Calculated properties

With HSE06 on r²SCAN geometries, we obtain for an O atom (neighbours Ga at 1.83 Å (which has 4 O), Ga at 1.91 Å (5 O), Zn at 1.91 Å (4 O); 1.79 Å from the defect) at an O vacancy (charge +2; the missing O was bonded to 1 In, 1 Ga and 1 Zn; nearest metals Zn at 1.7 Å, Ga at 1.9 Å, In at 2.3 Å, Ga at 3.5 Å and Ga at 3.8 Å) in amorphous In-Ga-Zn oxide (In:Ga:Zn = 2:3:1) (remark: such values missed their lab check; a learned potential made the glass) a ¹⁷O quadrupole coupling C_Q (eQV_zz/h) of 5.25 MHz and an EFG asymmetry parameter η of 0.49.

With ωB97X-D3(BJ), we obtain for the gas-phase protolysis RhF6 + H2O2 → Rh(OOH)F5 + HF (remark: spin-contaminated; a ground state's spin is unsure; a species has a lower, rearranged form) a ΔS$_{r}$(T = 298 K, P = 1 bar) of 8.1 J/(mol K) and a vibrational zero-point term in Δ$_{r}$H of -6.4 kJ/mol.

With r2SCAN, we obtain for an In atom (with a share of the trapped electrons; neighbours O at 2.10, 2.17, 2.25 and 2.38 Å; nearest metal In at 2.81 Å; 2.42 Å from the defect) at an O vacancy holding one H (charge -1; as H on metal; the missing O was bonded to 1 In, 1 Ga and 2 Zn; nearest metals Ga at 1.9 Å, Zn at 2.1 Å, In at 2.4 Å, Zn at 2.6 Å and In at 3.3 Å) in a-In–Ga–Zn–O with cation ratio In:Ga:Zn = 1:1:4 (remark: not checked against measurements; a learned potential made the glass; it may ionize in a larger cell; metals trap two of the electrons, and in HSE06 such forms are almost never as stable as charge +1; without the cell's charged background, about 0.2 eV higher per unit of positive charge; with the core hole its sign may differ) an initial-state In 1s core-level binding energy shift relative to the In average in the defect-free film of 0.04 eV and an In 1s BE shift (initial state only, same atom, defective minus pristine) of -0.24 eV.

With LAK on r²SCAN geometries, we obtain for an O atom (bonded to 3 Zn; 3.79 Å from the defect) at interstitial H (charge +1; as a hydroxyl; nearest metals Zn at 2.2 Å, Zn at 2.4 Å, Ga at 2.4 Å, In at 2.7 Å and Zn at 2.8 Å) in a-In–Ga–Zn–O with cation ratio In:Ga:Zn = 1:3:6 (remark: such values missed their lab check; a learned potential made the glass) a ¹⁷O quadrupole coupling C_Q (eQV_zz/h) of 1.83 MHz.

With HSE06 on r²SCAN geometries, we obtain for an O atom (bonded to 2 In and 2 Ga at 1.86 to 2.48 Å) in amorphous ternary oxide containing indium and gallium in a mole ratio of 1 to 1 (quenched, defect-free, sample ID 5) (remark: such values missed their lab check; a learned potential made the glass) a ¹⁷O quadrupole coupling C_Q (eQV_zz/h) of -3.33 MHz.

With ωB97M-V/SMD//B3LYP-D4 with 12 explicit outer waters and a learned potential's vibrations, we obtain for the aqueous conversion of [Ce(C4H4O6)(OH)(H2O)6] (square antiprismatic, doublet, ligand bound by 1 carboxyl O, protonated at alcohol O ×2) to [Ce(C4H4O6)(OH)(H2O)3] (capped trigonal prismatic, doublet, ligand bound by 1 alcohol OH and 2 carboxyl O, protonated at alcohol O and coordinated alcohol O) (balanced by liquid water; ligand, in any protonation state: L-tartrate) (remark: not checked against measurements; unsure by about 10 kJ/mol) a Gibbs energy change under standard-state conditions at 25 °C of 6.0 kJ/mol.

Calculations on Sn-O bond scission in SnF$_{3}$-OSi(OH)$_{3}$ (Sn silicate cluster model) by H$_{2}$O$_{2}$ in water without O-O bond cleavage (3 additional explicit water molecules, 1 M etchant, pathway in which the metal first binds the incoming group) with ωB97M-V/C-PCM//B3LYP-D4 (remark: this method missed its lab check; the change with temperature is unreliable; the metal has fewer neighbors than in many solids, so may react far more easily than its film; the metal may hold too few waters; ωB97M-V's barriers on metals are below measured ones; forms with a further bridge, which can be much lower, were left out) yield a per-bond log10 TST rate (rate in s⁻¹) for 1 M etchant at T = 80 °C of 4.5.

With r²SCAN+rVV10//rev-vdW-DF2, we obtain for the reaction SiH3Cl* → SiH2Cl* + H* on Si-terminated PtSi(011) (axes b < a < c) precovered with 3.8 CH3 per nm² (1.58 nm² cell) (remark: the same calculation in rev-vdW-DF2 missed its lab check on clean surfaces' barriers) an activation energy (E$_{a}$) relative to the adsorbed reactant state of 0.18 eV and a reverse activation barrier from the separately adsorbed products of 1.75 eV.

Calculations on Cl on O's site next to N on O's site in monoclinic ZrO2 (P21/c) (charge -1, spin 1/2, on the O site with 4 Zr at a mean 2.21 Å and the O site with 3 Zr at a mean 2.09 Å, about C1 symmetry, nucleus: Zr with 7 O at 2.04 to 2.31 Å, 3.27 Å from the atom with the most spin) with HSE06 (remark: hardly checked against measurements for such a metal; much of the isotropic part may be the PAW potential's error; the isotropic part is numerically unsure by about 3 MHz; the orbital term is left out, and may be large; the isotropic part lacks core polarization) yield an isotropic hyperfine parameter a for zirconium-91 of 4.39 MHz.

With r²SCAN ΔSCF on r²SCAN+rVV10 geometries, we obtain for a Cl atom (in ClH2Si; bonded to Si) of reacted SiH2Cl2 (split into ClFH2Si (with F from the slab, with no bond to the surface) and Cl (on Zn)) on fluorinated ZnO(10$\bar{1}$0) (wurtzite) with F at 11.9 per nm² (surface concentration Γ = 0.75 nm⁻²) (remark: not checked against measurements; the surface is metastable, as it has a lower form; other products may be lower) a Cl 2p3/2 binding energy shift relative to Cl bonded to Si in gas-phase SiH$_{2}$Cl$_{2}$ of -0.22 eV, an initial-state component of the Cl 2p3/2 binding energy shift with respect to Cl bound to Si in gaseous SiH$_{2}$Cl$_{2}$ of 0.54 eV and a screening contribution to the Cl 2p3/2 binding energy shift with respect to Cl bound to Si in gaseous SiH$_{2}$Cl$_{2}$ of -0.76 eV.

With rev-vdW-DF2, we obtain for COH on the θ-CuAl$_{2}$(101) surface terminated by Al and Cu a q$_{ads}$ (Bader) of -2.20 e, an adsorption-induced work function change at a coverage of one adsorbate per 1.41 nm² of -0.12 eV and an ω$_{max}$ of the adsorbate (harmonic) of 3230 cm^-1.

With rev-vdW-DF2, we obtain for the band of the symmetric C-H stretch of CH2 bonded to C and Ir (one mode per cell) at the reacting site after the step Pt(MeCp)Me3 → C9H15Pt* + H* (Pt(MeCp)Me3 dissociates at a C-H bond of the ring's methyl) on clean Ir(111) surface (1.0 nm² surface cell) (remark: such values missed their lab check in r2SCAN+rVV10; the product may have lower forms) a band position (harmonic approximation) of 2976 cm^-1.

Calculations on the aqueous-phase reaction of OH⁻ and N(CH$_{3}$)$_{4}$⁺ with the silicon cluster model SiHF$_{2}$-SiH$_{3}$ that breaks the Si–Si bond (associative route in 1 M pre-associated etchant with 3 extra explicit solvent waters) with ωB97M-V/C-PCM//B3LYP-D4 (remark: this method missed its lab check) yield a free energy of activation ΔG$_{act}$ (25 °C, max. rise from reactants or any prior minimum) of 47.9 kJ/mol and a log10 k (Eyring, per bond, k in s⁻¹, 25 °C, 1 M preassociated etchant) of 4.4.

Calculations on $\mathrm{C_{N}}$ in cubic boron nitride (spin magnetic moments of 1 and 0 μB in charge states 0 and -1, respectively) with HISS (remark: from an extrapolated curve; such barriers missed their lab check, and real ones can be far lower) yield a height of the crossing point above the initial-state minimum in the configuration coordinate diagram, hole capture at q = -1 of 0.13 eV.

Calculations on Si$_{2}$H$_{6}$ adsorbed on Mo(321) with an I precoverage of 5.4 nm⁻² (supercell area of 1.11 nm²) with rev-vdW-DF2 (remark: the layer rearranges into a higher form than its reference, and a lower one may exist; an adsorbed state may be short-lived; it may split as it lands) yield a q$_{ads}$ (Bader) of -0.70 e, an adsorption-induced work function shift Δφ of 0.02 eV and an ω$_{max}$ of the adsorbate (harmonic) of 2137 cm^-1.

Calculations on a $\mathrm{Y_{Ca}}$-$\mathrm{F_{i}}$ pair in fluorite calcium difluoride (most stable geometry for each charge state) with HSE06 (remark: the supercell may bias an open shell's anisotropy; not checked against measurements) yield a defect level E(+1/0) − E$_{v}$, hydrostatic strain with ΔV/V₀ = -1.5% of 1.382 eV, a defect level E(+1/0) − E$_{v}$, hydrostatic strain with ΔV/V₀ = +1.5% of 1.431 eV, a charge transition level ε(+1/0) relative to the VBM at -2% biaxial strain in the (001) plane, most favorable defect orientation of 1.299 eV, a charge transition level ε(+1/0) relative to the VBM at +2% biaxial strain in the (001) plane, most favorable defect orientation of 1.336 eV, a defect level E(+1/0) − E$_{v}$ in the most stable orientation, uniaxially stressed along [110] to -1% strain of 1.410 eV and a defect level E(+1/0) − E$_{v}$ in the most stable orientation, uniaxially stressed along [110] to +1% strain of 1.412 eV.